{"formula": "ZnInGaO4", "sg": "R3m, No. 160", "case": "As_In center, 1 × 10²⁰ neutral defects per cm³, ordered configuration, averaged over crystal directions", "xc": "PBEsol (partly with r2SCAN force constants) + T-matrix and Boltzmann transport", "remark": "the same calculation in r2SCAN missed its lab check; the real, disordered material conducts heat much less well; probably a little high, from the phonon mesh", "relative reduction in κph (300 K) [%]": 17, "excess thermal resistivity at 300 K [m K/kW]": 9.0}
{"formula": "3C-SiC", "sg": "F-43m", "case": "La on C's site, charge +3, La relaxed off the site, no free-carrier scattering, 1e20 defects/cm³", "xc": "PBEsol (partly with r2SCAN force constants) + T-matrix and Boltzmann transport", "remark": "the same calculation in r2SCAN missed its lab check on dopants that give free carriers; the defect's scattering is probably a little low; may not be converged in the phonon mesh; from a small supercell, whose images affect the defect strongly", "relative reduction in κph (300 K) [%]": 75, "excess thermal resistivity at 300 K [m K/kW]": 6.3}
{"formula": "monoclinic HfO2", "sg": "P21/c", "case": "Si on Hf's site, neutral, Si relaxed off the site, 1e20 defects/cm³, averaged over directions", "xc": "r2SCAN + T-matrix and Boltzmann transport", "remark": "this method missed its lab check; the host's anharmonic force constants fit less well than usual", "relative reduction in κph (300 K) [%]": 26, "excess thermal resistivity at 300 K [m K/kW]": 26}
{"formula": "alpha-Ga2O3", "sg": "R-3c", "case": "Ta on Ga's site, charge +2, no free-carrier scattering, 1e20 defects/cm³, averaged over directions", "xc": "HSE06 (partly with r2SCAN force constants) + T-matrix and Boltzmann transport", "remark": "the same calculation in r2SCAN missed its lab check on dopants that give free carriers; the defect's scattering is probably a little low", "relative reduction in κph (300 K) [%]": 18, "excess thermal resistivity at 300 K [m K/kW]": 15}
{"formula": "α-Al2O3", "case": "As_Al center, neutral defects, 1 × 10²⁰ cm⁻³, directionally averaged", "xc": "PBEsol (partly with r2SCAN force constants) + T-matrix and Boltzmann transport", "remark": "the same calculation in r2SCAN missed its lab check", "relative reduction in κph (300 K) [%]": 23, "excess thermal resistivity at 300 K [m K/kW]": 8.4}
{"formula": "wurtzite InN", "sg": "P63mc", "case": "F on N's site, charge +2, no free-carrier scattering, 1e20 defects/cm³, averaged over directions", "xc": "PBEsol (partly with r2SCAN force constants) + T-matrix and Boltzmann transport", "remark": "the same calculation in r2SCAN missed its lab check on dopants that give free carriers; the defect's scattering is probably a little low; the host's gap nearly or wholly closes in this functional", "relative reduction in κph (300 K) [%]": 53, "excess thermal resistivity at 300 K [m K/kW]": 10}
{"formula": "zinc-blende InP", "sg": "F-43m", "case": "Ta on In's site, charge +2, no free-carrier scattering, 1e20 defects/cm³", "xc": "PBEsol (partly with r2SCAN force constants) + T-matrix and Boltzmann transport", "remark": "the same calculation in r2SCAN missed its lab check on dopants that give free carriers; the defect's scattering is probably a little low; from a small supercell, whose images affect the defect strongly", "relative reduction in κph (300 K) [%]": 62, "excess thermal resistivity at 300 K [m K/kW]": 31}
{"formula": "zincblende BAs", "case": "B vacancy, -3 charge state, 1 × 10²⁰ defects per cm³, excluding phonon scattering by free carriers", "xc": "PBEsol (partly with r2SCAN force constants) + T-matrix and Boltzmann transport", "remark": "the same calculation in r2SCAN missed its lab check on dopants that give free carriers; from a small supercell, whose images affect the defect strongly; a lower structure may have been missed; this charge state may not be the stable one", "relative reduction in κph (300 K) [%]": 91, "excess thermal resistivity at 300 K [m K/kW]": 8.2}
{"formula": "wurtzite GaN", "case": "F_N center, defect charge +2, conc. 1E20 cm-3, w/o free-carrier scattering, directional avg.", "xc": "HSE06 (partly with r2SCAN force constants) + T-matrix and Boltzmann transport", "remark": "the same calculation in r2SCAN missed its lab check on dopants that give free carriers; the defect's scattering is probably a little low", "relative reduction in κph (300 K) [%]": 50, "excess thermal resistivity at 300 K [m K/kW]": 4.3}
{"formula": "zinc-blende GeSi", "sg": "F-43m", "case": "Sb on Ge's site, ordered model, charge +1, no free-carrier scattering, 1e20 defects/cm³", "xc": "HSE06 (partly with r2SCAN force constants) + T-matrix and Boltzmann transport", "remark": "the same calculation in r2SCAN missed its lab check on dopants that give free carriers; the real, disordered material conducts heat much less well", "relative reduction in κph (300 K) [%]": 40, "excess thermal resistivity at 300 K [m K/kW]": 5.1}
{"formula": "zinc-blende GaAs", "sg": "F-43m", "case": "Ni on Ga's site, charge -1, 2 unpaired electrons, no free-carrier scattering, 1e20 defects/cm³", "xc": "r2SCAN + T-matrix and Boltzmann transport", "remark": "this method missed its lab check on dopants that give free carriers; the defect's scattering is probably a little low; leaves out scattering by the defect's spin or reorientation", "relative reduction in κph (300 K) [%]": 50, "excess thermal resistivity at 300 K [m K/kW]": 23}
{"formula": "diamond cubic Si", "sg": "Fd-3m", "case": "Pt on Si's site, charge +1, 1 unpaired electron, no free-carrier scattering, 1e20 defects/cm³", "xc": "r2SCAN + T-matrix and Boltzmann transport", "remark": "this method missed its lab check on dopants that give free carriers; leaves out scattering by the defect's spin or reorientation; rough, as its electronic state depends on the k-points", "relative reduction in κph (300 K) [%]": 74, "excess thermal resistivity at 300 K [m K/kW]": 17}
{"formula": "wurtzite AlN", "case": "Cl_N center, defect charge +2, conc. 1E20 cm-3, w/o free-carrier scattering, directional avg.", "xc": "PBEsol (partly with r2SCAN force constants) + T-matrix and Boltzmann transport", "remark": "the same calculation in r2SCAN missed its lab check on dopants that give free carriers; the defect's scattering is probably a little low", "relative reduction in κph (300 K) [%]": 52, "excess thermal resistivity at 300 K [m K/kW]": 3.5}
{"formula": "β-Si3N4", "sg": "P63/m", "case": "In on Si's site, charge -3, In relaxed off the site, like an interstitial beside a vacancy, no free-carrier scattering, 1e20 defects/cm³, averaged over directions", "xc": "r2SCAN + T-matrix and Boltzmann transport", "remark": "this method missed its lab check on dopants that give free carriers; the defect's scattering is probably a little low; this method makes the pure crystal's conductivity far too high; a defect's relative effect may be much too large", "relative reduction in κph (300 K) [%]": 71}
{"formula": "cubic BP", "case": "S_P center, +1 charge state, 1 × 10²⁰ defects per cm³, excluding phonon scattering by free carriers", "xc": "HSE06 (partly with r2SCAN force constants) + T-matrix and Boltzmann transport", "remark": "the same calculation in r2SCAN missed its lab check on dopants that give free carriers", "relative reduction in κph (300 K) [%]": 4.6, "excess thermal resistivity at 300 K [m K/kW]": 0.091}
{"formula": "C", "sg": "Fd-3m", "case": "Pd on C's site, charge -1, 3 unpaired electrons, no free-carrier scattering, 1e20 defects/cm³", "xc": "HSE06 (partly with r2SCAN force constants) + T-matrix and Boltzmann transport", "remark": "the same calculation in r2SCAN missed its lab check on dopants that give free carriers; leaves out scattering by the defect's spin or reorientation; from a small supercell, whose images affect the defect strongly", "relative reduction in κph (300 K) [%]": 79, "excess thermal resistivity at 300 K [m K/kW]": 1.4}
{"formula": "rocksalt MgO", "case": "Zr_Mg center, +2 charge state, 1 × 10²⁰ defects per cm³, excluding phonon scattering by free carriers", "xc": "HSE06 (partly with r2SCAN force constants) + T-matrix and Boltzmann transport", "remark": "the same calculation in r2SCAN missed its lab check on dopants that give free carriers; the defect's scattering is probably a little low", "relative reduction in κph (300 K) [%]": 27, "excess thermal resistivity at 300 K [m K/kW]": 6.7}
{"formula": "zinc-blende GaP", "sg": "F-43m", "case": "Ti on Ga's site, charge +1, no free-carrier scattering, 1e20 defects/cm³", "xc": "PBEsol (partly with r2SCAN force constants) + T-matrix and Boltzmann transport", "remark": "the same calculation in r2SCAN missed its lab check on dopants that give free carriers; the defect's scattering is probably a little low; from a small supercell, whose images affect the defect strongly", "relative reduction in κph (300 K) [%]": 57, "excess thermal resistivity at 300 K [m K/kW]": 14}
{"formula": "zincblende AlP", "case": "Mg_Al center, -1 charge state, 1 × 10²⁰ defects per cm³, excluding phonon scattering by free carriers", "xc": "r2SCAN + T-matrix and Boltzmann transport", "remark": "this method missed its lab check on dopants that give free carriers; the defect's scattering is probably a little low", "relative reduction in κph (300 K) [%]": 29, "excess thermal resistivity at 300 K [m K/kW]": 3.8}
{"formula": "cubic BN", "case": "Li_i center, +1 charge state, 1 × 10²⁰ defects per cm³, excluding phonon scattering by free carriers", "xc": "r2SCAN + T-matrix and Boltzmann transport", "remark": "this method missed its lab check on dopants that give free carriers; the defect's scattering is probably a little low", "relative reduction in κph (300 K) [%]": 26, "excess thermal resistivity at 300 K [m K/kW]": 0.42}
{"formula": "zincblende AlAs", "sg": "F-43m, No. 216", "case": "Fe_i center, defect conc. 1E20/cm³, zero charge, 2 unpaired e⁻", "xc": "HSE06 (partly with r2SCAN force constants) + T-matrix and Boltzmann transport", "remark": "the same calculation in r2SCAN missed its lab check; leaves out scattering by the defect's spin or reorientation", "relative reduction in κph (300 K) [%]": 48, "excess thermal resistivity at 300 K [m K/kW]": 9.3}
{"formula": "bixbyite In2O3", "sg": "Ia-3", "case": "Er on In's site, C2-symmetric In site, neutral, 1e20 defects/cm³", "xc": "PBEsol (partly with r2SCAN force constants) + T-matrix and Boltzmann transport", "remark": "the same calculation in r2SCAN missed its lab check", "relative reduction in κph (300 K) [%]": 4.5, "excess thermal resistivity at 300 K [m K/kW]": 3.7}